[CCSD(T)//ωB97X-D3(BJ)] the gas-phase dissociative ionization e⁻ + C2F5Cl → CF2ClCF2 + F⁺ + 2 e⁻, parent molecule: chloropentafluoroethane: thermochemical threshold at 0 K = 22.64 eV
[PBE0-D3(BJ)//ωB97X-D3(BJ)] electron-induced cleavage of a free AlCl(OH) molecule into neutral AlCl, the OH⁺ fragment ion and 2 outgoing electrons (remark: not checked against measurements): thermochemical threshold at 0 K = 16.35 eV
[CCSD(T)//ωB97X-D3(BJ)] the gas-phase ion-pair formation e⁻ + Nb(O)H2 → Nb(O)H⁺ + H⁻ + e⁻ (remark: not checked against measurements; some of this molecule's thresholds have a large triples correction): thermochemical threshold at 0 K = 9.75 eV
[PBE0-D3(BJ)//ωB97X-D3(BJ)] gas-phase dissociative electron attachment e⁻ + AlMe2(CH2Ph) → AlMe2 + CH2Ph⁻ (remark: not checked against measurements): thermochemical threshold at 0 K = 2.07 eV
[CCSD(T)//ωB97X-D3(BJ)] electron-induced heterolytic cleavage CF3OCHF2 → CF3OCHF⁺ + F⁻ in the gas phase, parent molecule: difluoromethyl trifluoromethyl ether (remark: not checked against measurements): thermochemical threshold at 0 K = 9.81 eV
[CCSD(T)//ωB97X-D3(BJ)] gas-phase ion-pair formation e⁻ + CH2tBu → CH3C(CH)(CH3)2⁺ (rearranged) + H⁻ + e⁻, parent molecule: neopentyl radical (remark: not checked against measurements): thermochemical threshold at 0 K = 9.26 eV
[CCSD(T)//ωB97X-D3(BJ)] the gas-phase dissociative electron attachment e⁻ + Hf(vinyl)Cl3 → HfCl3⁻ + C2H3 (remark: not checked against measurements): thermochemical threshold at 0 K = 2.27 eV
[PBE0-D3(BJ)//ωB97X-D3(BJ)] gas-phase TiCl3⁺ production via e⁻ + TiCl3(OCH2CF3) → TiCl3⁺ + OCH2CF3 + 2e⁻ (remark: not checked against measurements): thermochemical threshold at 0 K = 12.82 eV
[ωB97M-V//ωB97X-D3(BJ)] electron-induced heterolytic cleavage SiHFCl → SiHCl⁺ + F⁻ in the gas phase (remark: not checked against measurements): thermochemical threshold at 0 K = 10.77 eV
[ωB97M-V//ωB97X-D3(BJ)] gas-phase dissociative electron attachment e⁻ + Si(vinyl)Cl3 → SiCl3 + C2H3⁻ (remark: not checked against measurements): thermochemical threshold at 0 K = 3.65 eV
[PBE0-D3(BJ)//ωB97X-D3(BJ)] gas-phase dissociative ionization e⁻ + AlH(tBu) → AlH + tBu⁺ + 2 e⁻ (remark: not checked against measurements): thermochemical threshold at 0 K = 8.19 eV
[ωB97M-V//ωB97X-D3(BJ)] gas-phase dissociative ionization e⁻ + SiH3Et → SiH3 + C2H5⁺ + 2 e⁻ (remark: not checked against measurements): thermochemical threshold at 0 K = 11.62 eV
[CCSD(T)//ωB97X-D3(BJ)] dissociative electron capture by gaseous MoOCl(OH) to form the MoOCl⁻ anion and neutral OH (remark: not checked against measurements; some of this molecule's thresholds have a large triples correction; a ground state's spin is unsure): thermochemical threshold at 0 K = 3.04 eV
[CCSD(T)//ωB97X-D3(BJ)] gas-phase electron–InHI collision process yielding the InI⁺ fragment ion, a neutral H atom and 2 free electrons (remark: not checked against measurements): thermochemical threshold at 0 K = 9.60 eV
[r2SCAN-D4//ωB97X-D3(BJ)] gas-phase electron–CHFI collision process yielding the CFI⁺ fragment ion, a neutral H atom and 2 free electrons (remark: not checked against measurements): thermochemical threshold at 0 K = 12.56 eV
[B2GP-PLYP-D3(BJ)//ωB97X-D3(BJ)] gas-phase dissociative ionization e⁻ + InMe2(dmp) → InMe(dmp)⁺ + CH3 + 2 e⁻, dmp: 3-dimethylaminopropyl (remark: not checked against measurements): thermochemical threshold at 0 K = 7.60 eV